Relaxed structures from a DFT study of KTaO3 (Pm-3m); cubic perovskite structure, in shear on (110) along [1-10]

They can include metastable forms, forms that only their symmetry keeps from distorting, and reference structures, such as a clean host or a free molecule. Many lattices were held, and may come from another functional.

The crystal (KTaO3), relaxed in r2SCAN with its shear strain held at 1.4% and its other strains free:
{"group": "P2/m", "cell": {"a": 3.963, "b": 3.99, "c": 4.019, "beta": 90.02}, "sites": [["K", "1a", 0, 0, 0], ["O", "1e", 0.5, 0.5, 0], ["O", "1f", 0, 0.5, 0.5], ["O", "1g", 0.5, 0, 0.5], ["Ta", "1h", 0.5, 0.5, 0.5]]}

The crystal (KTaO3), relaxed in r2SCAN with its shear strain held at 3.5% and its other strains free:
{"group": "P2/m", "cell": {"a": 3.925, "b": 3.989, "c": 4.065, "beta": 90.12}, "sites": [["K", "1a", 0, 0, 0], ["O", "1e", 0.5, 0.5, 0], ["O", "1f", 0, 0.5, 0.5], ["O", "1g", 0.5, 0, 0.5], ["Ta", "1h", 0.5, 0.5, 0.5]]}

The crystal (KTaO3), relaxed in r2SCAN with its shear strain held at 7% and its other strains free:
{"group": "P2/m", "cell": {"a": 3.869, "b": 3.986, "c": 4.148, "beta": 90.5}, "sites": [["K", "1a", 0, 0, 0], ["O", "1e", 0.5, 0.5, 0], ["O", "1f", 0, 0.5, 0.5], ["O", "1g", 0.5, 0, 0.5], ["Ta", "1h", 0.5, 0.5, 0.5]]}

The crystal (KTaO3), relaxed in r2SCAN with its shear strain held at 10.5% and its other strains free:
{"group": "P2/m", "cell": {"a": 3.823, "b": 3.981, "c": 4.238, "beta": 91.13}, "sites": [["K", "1a", 0, 0, 0], ["O", "1e", 0.5, 0.5, 0], ["O", "1f", 0, 0.5, 0.5], ["O", "1g", 0.5, 0, 0.5], ["Ta", "1h", 0.5, 0.5, 0.5]]}

The crystal (KTaO3), relaxed in r2SCAN with its shear strain held at 14% and its other strains free:
{"group": "P2/m", "cell": {"a": 3.786, "b": 3.975, "c": 4.336, "beta": 92.0}, "sites": [["K", "1a", 0, 0, 0], ["O", "1e", 0.5, 0.5, 0], ["O", "1f", 0, 0.5, 0.5], ["O", "1g", 0.5, 0, 0.5], ["Ta", "1h", 0.5, 0.5, 0.5]]}

The crystal (KTaO3), relaxed in r2SCAN with its shear strain held at 17.5% and its other strains free:
{"group": "P2/m", "cell": {"a": 3.757, "b": 3.968, "c": 4.439, "beta": 93.1}, "sites": [["K", "1a", 0, 0, 0], ["O", "1e", 0.5, 0.5, 0], ["O", "1f", 0, 0.5, 0.5], ["O", "1g", 0.5, 0, 0.5], ["Ta", "1h", 0.5, 0.5, 0.5]]}

The crystal (KTaO3), relaxed in r2SCAN with its shear strain held at 21% and its other strains free:
{"group": "P2/m", "cell": {"a": 3.736, "b": 3.961, "c": 4.545, "beta": 94.39}, "sites": [["K", "1a", 0, 0, 0], ["O", "1e", 0.5, 0.5, 0], ["O", "1f", 0, 0.5, 0.5], ["O", "1g", 0.5, 0, 0.5], ["Ta", "1h", 0.5, 0.5, 0.5]]}

The crystal (KTaO3), relaxed in r2SCAN with its shear strain held at 24.5% and its other strains free:
{"group": "P2/m", "cell": {"a": 3.72, "b": 3.954, "c": 4.654, "beta": 95.85}, "sites": [["K", "1a", 0, 0, 0], ["O", "1e", 0.5, 0.5, 0], ["O", "1f", 0, 0.5, 0.5], ["O", "1g", 0.5, 0, 0.5], ["Ta", "1h", 0.5, 0.5, 0.5]]}

The crystal (KTaO3), relaxed in r2SCAN with its shear strain held at 31.5% and its other strains free:
{"group": "P2/m", "cell": {"a": 3.703, "b": 3.942, "c": 4.872, "beta": 99.0}, "sites": [["K", "1a", 0, 0, 0], ["O", "1e", 0.5, 0.5, 0], ["O", "1f", 0, 0.5, 0.5], ["O", "1g", 0.5, 0, 0.5], ["Ta", "1h", 0.5, 0.5, 0.5]]}

The crystal (KTaO3), relaxed in r2SCAN with its shear strain held at 35% and its other strains free:
{"group": "P2/m", "cell": {"a": 3.7, "b": 3.938, "c": 4.982, "beta": 100.58}, "sites": [["K", "1a", 0, 0, 0], ["O", "1e", 0.5, 0.5, 0], ["O", "1f", 0, 0.5, 0.5], ["O", "1g", 0.5, 0, 0.5], ["Ta", "1h", 0.5, 0.5, 0.5]]}

The crystal (KTaO3), relaxed in r2SCAN with its shear strain held at 38.5% and its other strains free:
{"group": "P2/m", "cell": {"a": 3.699, "b": 3.933, "c": 5.091, "beta": 102.1}, "sites": [["K", "1a", 0, 0, 0], ["O", "1e", 0.5, 0.5, 0], ["O", "1f", 0, 0.5, 0.5], ["O", "1g", 0.5, 0, 0.5], ["Ta", "1h", 0.5, 0.5, 0.5]]}

The crystal (KTaO3), relaxed in r2SCAN with its shear strain held at 28% and its other strains free:
{"group": "P2/m", "cell": {"a": 3.708, "b": 3.948, "c": 4.762, "beta": 97.36}, "sites": [["K", "1a", 0, 0, 0], ["O", "1e", 0.5, 0.5, 0], ["O", "1f", 0, 0.5, 0.5], ["O", "1g", 0.5, 0, 0.5], ["Ta", "1h", 0.5, 0.5, 0.5]]}

The crystal (KTaO3), relaxed in PBEsol with its shear strain held at 1.4% and its other strains free:
{"group": "P2/m", "cell": {"a": 3.96, "b": 3.987, "c": 4.015, "beta": 90.02}, "sites": [["K", "1a", 0, 0, 0], ["O", "1e", 0.5, 0.5, 0], ["O", "1f", 0, 0.5, 0.5], ["O", "1g", 0.5, 0, 0.5], ["Ta", "1h", 0.5, 0.5, 0.5]]}

The crystal (KTaO3), relaxed in PBEsol with its shear strain held at 3.5% and its other strains free:
{"group": "P2/m", "cell": {"a": 3.922, "b": 3.986, "c": 4.061, "beta": 90.13}, "sites": [["K", "1a", 0, 0, 0], ["O", "1e", 0.5, 0.5, 0], ["O", "1f", 0, 0.5, 0.5], ["O", "1g", 0.5, 0, 0.5], ["Ta", "1h", 0.5, 0.5, 0.5]]}

The crystal (KTaO3), relaxed in PBEsol with its shear strain held at 7% and its other strains free:
{"group": "P2/m", "cell": {"a": 3.866, "b": 3.982, "c": 4.144, "beta": 90.54}, "sites": [["K", "1a", 0, 0, 0], ["O", "1e", 0.5, 0.5, 0], ["O", "1f", 0, 0.5, 0.5], ["O", "1g", 0.5, 0, 0.5], ["Ta", "1h", 0.5, 0.5, 0.5]]}

The crystal (KTaO3), relaxed in PBEsol with its shear strain held at 10.5% and its other strains free:
{"group": "P2/m", "cell": {"a": 3.82, "b": 3.978, "c": 4.235, "beta": 91.2}, "sites": [["K", "1a", 0, 0, 0], ["O", "1e", 0.5, 0.5, 0], ["O", "1f", 0, 0.5, 0.5], ["O", "1g", 0.5, 0, 0.5], ["Ta", "1h", 0.5, 0.5, 0.5]]}

The crystal (KTaO3), relaxed in PBEsol with its shear strain held at 14% and its other strains free:
{"group": "P2/m", "cell": {"a": 3.785, "b": 3.971, "c": 4.334, "beta": 92.12}, "sites": [["K", "1a", 0, 0, 0], ["O", "1e", 0.5, 0.5, 0], ["O", "1f", 0, 0.5, 0.5], ["O", "1g", 0.5, 0, 0.5], ["Ta", "1h", 0.5, 0.5, 0.5]]}

The crystal (KTaO3), relaxed in PBEsol with its shear strain held at 17.5% and its other strains free:
{"group": "P2/m", "cell": {"a": 3.756, "b": 3.964, "c": 4.436, "beta": 93.28}, "sites": [["K", "1a", 0, 0, 0], ["O", "1e", 0.5, 0.5, 0], ["O", "1f", 0, 0.5, 0.5], ["O", "1g", 0.5, 0, 0.5], ["Ta", "1h", 0.5, 0.5, 0.5]]}

The crystal (KTaO3), relaxed in PBEsol with its shear strain held at 21% and its other strains free:
{"group": "P2/m", "cell": {"a": 3.734, "b": 3.958, "c": 4.541, "beta": 94.61}, "sites": [["K", "1a", 0, 0, 0], ["O", "1e", 0.5, 0.5, 0], ["O", "1f", 0, 0.5, 0.5], ["O", "1g", 0.5, 0, 0.5], ["Ta", "1h", 0.5, 0.5, 0.5]]}

The crystal (KTaO3), relaxed in PBEsol with its shear strain held at 24.5% and its other strains free:
{"group": "P2/m", "cell": {"a": 3.719, "b": 3.951, "c": 4.65, "beta": 96.12}, "sites": [["K", "1a", 0, 0, 0], ["O", "1e", 0.5, 0.5, 0], ["O", "1f", 0, 0.5, 0.5], ["O", "1g", 0.5, 0, 0.5], ["Ta", "1h", 0.5, 0.5, 0.5]]}

The crystal (KTaO3), relaxed in PBEsol with its shear strain held at 31.5% and its other strains free:
{"group": "P2/m", "cell": {"a": 3.705, "b": 3.94, "c": 4.87, "beta": 99.32}, "sites": [["K", "1a", 0, 0, 0], ["O", "1e", 0.5, 0.5, 0], ["O", "1f", 0, 0.5, 0.5], ["O", "1g", 0.5, 0, 0.5], ["Ta", "1h", 0.5, 0.5, 0.5]]}

The crystal (KTaO3), relaxed in PBEsol with its shear strain held at 35% and its other strains free:
{"group": "P2/m", "cell": {"a": 3.703, "b": 3.935, "c": 4.979, "beta": 100.91}, "sites": [["K", "1a", 0, 0, 0], ["O", "1e", 0.5, 0.5, 0], ["O", "1f", 0, 0.5, 0.5], ["O", "1g", 0.5, 0, 0.5], ["Ta", "1h", 0.5, 0.5, 0.5]]}

The crystal (KTaO3), relaxed in PBEsol with its shear strain held at 28% and its other strains free:
{"group": "P2/m", "cell": {"a": 3.71, "b": 3.945, "c": 4.759, "beta": 97.63}, "sites": [["K", "1a", 0, 0, 0], ["O", "1e", 0.5, 0.5, 0], ["O", "1f", 0, 0.5, 0.5], ["O", "1g", 0.5, 0, 0.5], ["Ta", "1h", 0.5, 0.5, 0.5]]}

The crystal (KTaO3), relaxed in RPBE with its shear strain held at 1.4% and its other strains free:
{"group": "P2/m", "cell": {"a": 4.028, "b": 4.055, "c": 4.085, "beta": 90.02}, "sites": [["K", "1a", 0, 0, 0], ["O", "1e", 0.5, 0.5, 0], ["O", "1f", 0, 0.5, 0.5], ["O", "1g", 0.5, 0, 0.5], ["Ta", "1h", 0.5, 0.5, 0.5]]}

The crystal (KTaO3), relaxed in RPBE with its shear strain held at 3.5% and its other strains free:
{"group": "P2/m", "cell": {"a": 3.989, "b": 4.054, "c": 4.131, "beta": 90.11}, "sites": [["K", "1a", 0, 0, 0], ["O", "1e", 0.5, 0.5, 0], ["O", "1f", 0, 0.5, 0.5], ["O", "1g", 0.5, 0, 0.5], ["Ta", "1h", 0.5, 0.5, 0.5]]}

The crystal (KTaO3), relaxed in RPBE with its shear strain held at 7% and its other strains free:
{"group": "P2/m", "cell": {"a": 3.933, "b": 4.05, "c": 4.216, "beta": 90.45}, "sites": [["K", "1a", 0, 0, 0], ["O", "1e", 0.5, 0.5, 0], ["O", "1f", 0, 0.5, 0.5], ["O", "1g", 0.5, 0, 0.5], ["Ta", "1h", 0.5, 0.5, 0.5]]}

The crystal (KTaO3), relaxed in RPBE with its shear strain held at 10.5% and its other strains free:
{"group": "P2/m", "cell": {"a": 3.887, "b": 4.045, "c": 4.31, "beta": 91.01}, "sites": [["K", "1a", 0, 0, 0], ["O", "1e", 0.5, 0.5, 0], ["O", "1f", 0, 0.5, 0.5], ["O", "1g", 0.5, 0, 0.5], ["Ta", "1h", 0.5, 0.5, 0.5]]}

The crystal (KTaO3), relaxed in RPBE with its shear strain held at 14% and its other strains free:
{"group": "P2/m", "cell": {"a": 3.851, "b": 4.037, "c": 4.411, "beta": 91.78}, "sites": [["K", "1a", 0, 0, 0], ["O", "1e", 0.5, 0.5, 0], ["O", "1f", 0, 0.5, 0.5], ["O", "1g", 0.5, 0, 0.5], ["Ta", "1h", 0.5, 0.5, 0.5]]}

The crystal (KTaO3), relaxed in RPBE with its shear strain held at 17.5% and its other strains free:
{"group": "P2/m", "cell": {"a": 3.822, "b": 4.028, "c": 4.517, "beta": 92.73}, "sites": [["K", "1a", 0, 0, 0], ["O", "1e", 0.5, 0.5, 0], ["O", "1f", 0, 0.5, 0.5], ["O", "1g", 0.5, 0, 0.5], ["Ta", "1h", 0.5, 0.5, 0.5]]}

The crystal (KTaO3), relaxed in RPBE with its shear strain held at 21% and its other strains free:
{"group": "P2/m", "cell": {"a": 3.8, "b": 4.02, "c": 4.627, "beta": 93.85}, "sites": [["K", "1a", 0, 0, 0], ["O", "1e", 0.5, 0.5, 0], ["O", "1f", 0, 0.5, 0.5], ["O", "1g", 0.5, 0, 0.5], ["Ta", "1h", 0.5, 0.5, 0.5]]}

The crystal (KTaO3), relaxed in RPBE with its shear strain held at 24.5% and its other strains free:
{"group": "P2/m", "cell": {"a": 3.784, "b": 4.013, "c": 4.739, "beta": 95.08}, "sites": [["K", "1a", 0, 0, 0], ["O", "1e", 0.5, 0.5, 0], ["O", "1f", 0, 0.5, 0.5], ["O", "1g", 0.5, 0, 0.5], ["Ta", "1h", 0.5, 0.5, 0.5]]}

The crystal (KTaO3), relaxed in RPBE with its shear strain held at 31.5% and its other strains free:
{"group": "P2/m", "cell": {"a": 3.768, "b": 3.998, "c": 4.97, "beta": 97.81}, "sites": [["K", "1a", 0, 0, 0], ["O", "1e", 0.5, 0.5, 0], ["O", "1f", 0, 0.5, 0.5], ["O", "1g", 0.5, 0, 0.5], ["Ta", "1h", 0.5, 0.5, 0.5]]}

The crystal (KTaO3), relaxed in RPBE with its shear strain held at 35% and its other strains free:
{"group": "P2/m", "cell": {"a": 3.765, "b": 3.992, "c": 5.086, "beta": 99.17}, "sites": [["K", "1a", 0, 0, 0], ["O", "1e", 0.5, 0.5, 0], ["O", "1f", 0, 0.5, 0.5], ["O", "1g", 0.5, 0, 0.5], ["Ta", "1h", 0.5, 0.5, 0.5]]}

The crystal (KTaO3), relaxed in RPBE with its shear strain held at 28% and its other strains free:
{"group": "P2/m", "cell": {"a": 3.773, "b": 4.005, "c": 4.854, "beta": 96.4}, "sites": [["K", "1a", 0, 0, 0], ["O", "1e", 0.5, 0.5, 0], ["O", "1f", 0, 0.5, 0.5], ["O", "1g", 0.5, 0, 0.5], ["Ta", "1h", 0.5, 0.5, 0.5]]}
